Formula  Case  Theory  Remark  Result
α-cristobalite SiO$_2$(101) surface with 4.9 single silanol groups per nm²  band of the bend of CH bonded to two C and Hf (the 6th highest in wavenumber of 6 such; 6 modes per cell) at the reacting site after the step O-H* + HfCp2Me2 → O-Hf(C5H5)2Me* + CH4, cell area 1.6 nm²  rev-vdW-DF2  such values missed their lab check in r2SCAN+rVV10; the product may have lower forms  intensity-weighted average harmonic wavenumber 796 cm-1
hydroxylated m-HfO$_2$(-111) with terminal and bridging OH coverages of 2.3 and 2.3 nm⁻²  Hf atom (in C8H19HfO3; bonded to 3 O, and to 2 O of the surface) of the adsorbed product of the step O-Hf(OtBu)3* + H2O → O-Hf(OH)(OtBu)2* + tBuOH (earlier: Hf(OtBu)4 binds at O-H and loses OtBu as tBuOH), at a coverage of 0.76/nm²  HSE06 ΔSCF on r²SCAN+rVV10 geometries  its lab check passed, but had no case like this; the product may have lower forms; less sure for a transition metal in a compound  ΔBE(Hf 4f7/2) vs. the substrate peak 0.07 eV